DFT results

Compound & Symmetry & System & Theory & Remark & Result \\
\hline
Ti$_{2}$MnIr$_{2}$NiAl$_{2}$ & P$\bar{4}$m2 & silver incorporated on the nickel sublattice ($\mathrm{Ag_{Ni}}$), 1-in-4 replacement & r2SCAN meta-GGA & - & DOS within ~0.4 eV of E$_{F}$ 0.368 states/eV per atom \\
V$_{2}$Pd & P4/nmm & neutral nitrogen interstitial defect ($\mathrm{N_{i}}$), supercell size: 24 atoms & r2SCAN meta-GGA & - & DOS within ~0.4 eV of E$_{F}$ 0.787 states/eV per atom \\
SrPd$_{3}$Au$_{2}$ & P6/mmm & - & mBEEF & - & DOS within ~0.4 eV of E$_{F}$ 0.573 states/eV per atom \\
Sc$_{3}$MnAl$_{3}$Si$_{2}$ & P31m & germanium incorporated on the silicon sublattice ($\mathrm{Ge_{Si}}$), 1-in-6 replacement & optB88-vdW & not the ground state & DOS within ~0.4 eV of E$_{F}$ 0.520 states/eV per atom; spin polarization near the Fermi level -44.08 %; total spin moment per cell 4.085 Bohr magnetons; maximum atom-resolved spin moment 1.634 Bohr magnetons \\
Ti$_{4}$Mo$_{2}$Ge$_{5}$ & C2/c & arsenic incorporated on the germanium sublattice ($\mathrm{As_{Ge}}$) (next to 2 Ge, 4 Mo and 5 Ti), 1-in-20 replacement & DFT (PBEsol) & - & DOS within ~0.4 eV of E$_{F}$ 0.637 states/eV per atom \\
LaYP2 & P4/mmm & neutral P vacancy (next to 4 La and 2 Y), 32-atom cell & N12 & - & DOS within ~0.4 eV of E$_{F}$ 0.273 states/eV per atom \\
Ge$_{6}$SiC & P1 & neutral germanium vacancy ($\mathrm{V_{Ge}}$) (site 1 of 6), supercell size: 32 atoms & AM05 & - & DOS within ~0.4 eV of E$_{F}$ 0.210 states/eV per atom \\
Ta3W4Mo & R3 & neutral Mo vacancy, 32-atom cell & r2SCAN meta-GGA & - & DOS within ~0.4 eV of E$_{F}$ 0.718 states/eV per atom \\
YLu$_{3}$Si$_{4}$ & Cm & - & DFT (PBEsol) & - & DOS within ~0.4 eV of E$_{F}$ 0.484 states/eV per atom; Hill shear modulus 72.01 GPa; E$_{Hill}$ 174.7 GPa; maximum zone-centre vibrational frequency of the computational cell 368.2 cm^-1; alloy formation enthalpy from the Cmcm parent compounds YSi and LuSi 6.303 meV/atom; ν$_{VRH}$ 0.213 \\
Hf3Ti4N7 & R3m & O substituting for N (site 1 of 7), 14.3% O & TM & - & DOS within ~0.4 eV of E$_{F}$ 0.411 states/eV per atom \\
B1 In1 Ni1 Rh2 & #123 & neutral In monovacancy, 30-atom cell & DFT (PBEsol) & - & DOS within ~0.4 eV of E$_{F}$ 0.718 states/eV per atom \\
Sc6RhTe2 & P31m & - & DFT (PBEsol) & - & DOS within ~0.4 eV of E$_{F}$ 1.045 states/eV per atom \\
TaCo$_{5}$ & Cmmm & zirconium incorporated on the tantalum sublattice ($\mathrm{Zr_{Ta}}$), 1-in-6 replacement & r²SCAN+rVV10 & - & DOS within ~0.4 eV of E$_{F}$ 0.706 states/eV per atom; spin polarization near the Fermi level -55.77 %; total spin moment per cell 38.99 Bohr magnetons; maximum atom-resolved spin moment 1.765 Bohr magnetons \\
Ta$_{6}$WMo$_{5}$ & C2/m & titanium incorporated on the molybdenum sublattice ($\mathrm{Ti_{Mo}}$) (site 3 of 3), 1-in-10 replacement & HSE12s & - & DOS within ~0.4 eV of E$_{F}$ 0.675 states/eV per atom \\
Sc$_{5}$Si$_{2}$Sb & Fmmm & neutral antisite silicon on the antimony sublattice ($\mathrm{Si_{Sb}}$), supercell size: 32 atoms & DFT-LDA & - & DOS within ~0.4 eV of E$_{F}$ 1.220 states/eV per atom \\
Sc$_{3}$CoAl$_{3}$Sn$_{2}$ & P31m & cadmium incorporated on the aluminum sublattice ($\mathrm{Cd_{Al}}$), 1-in-9 replacement & rev-vdW-DF2 & - & DOS within ~0.4 eV of E$_{F}$ 0.413 states/eV per atom \\